At the PBEsol on r2SCAN+rVV10 geometries level, anatase TiO2 (101) (bulk I41/amd, free-standing slab, 6 cation layers) (2×1 cell, bare, doped with 2 Sc for Ti and 1 O vacancy per 39 Å² cell, dopants in the outermost cation layer) (remark: not checked against measurements) shows a solution energy (taking up bixbyite Sc2O3 and giving off rutile TiO2) of 0.853 eV per Sc and a Δ(E_vac,near − E_vac,far) on doping (faces near to and far from the dopants) of -0.63 eV.